Computed values

* HfF4(100), ligand transfer F* + SiCl4 → Cl* + SiFCl3, which hands Cl to a top Hf atom (originally bonded to 6 F; already with 1 Cl in place of as many F), 1.52 nm² cell: r2SCAN+rVV10 net Bader charge on the reacting Hf atom at the saddle point 2.80 e, net Bader charge on the reacting F atom at the saddle point -0.83 e, net Bader charge on the reacting Si atom at the saddle point 3.02 e, net Bader charge on the reacting Cl atom at the saddle point -0.68 e